According to PET-MAD-S 1.6 (machine-learned potential), tetragonal GaZnAg6 [P4/mmm, tetragonal] has a Hill shear modulus of 23.50 GPa, a Hill-averaged Young's modulus of 64.21 GPa, a c11 of 97.01 GPa, a c12 of 70.83 GPa, a c13 of 72.05 GPa and a c33 of 94.48 GPa. At the rVV10 level, trigonal V2TiHf2Se10 [P-3m1, trigonal] shows a Hill shear modulus of 21.49 GPa, a Hill-averaged Young's modulus of 54.44 GPa, a c11 of 97.05 GPa, a c12 of 31.01 GPa, a c13 of 17.49 GPa and a c33 of 48.64 GPa. According to SevenNet-l3i5 (machine-learned potential), tetragonal K2GeBr6 [I4/m, tetragonal] (lattice parameters set to K2GeCl6 values) has a Hill shear modulus of 6.13 GPa, a Hill-averaged Young's modulus of 17.24 GPa, a c11 of 43.39 GPa, a c12 of 17.06 GPa, a c13 of 29.37 GPa and a c33 of 36.73 GPa. At the MACE-MPA-0+D3(BJ) (machine-learned potential) level, Cd2AlIn3S8 [R-3m] shows a Hill shear modulus of 21.65 GPa, a Hill-averaged Young's modulus of 59.22 GPa, a c11 of 116.1 GPa, a c12 of 61.72 GPa, a c13 of 48.37 GPa and a c33 of 120.8 GPa.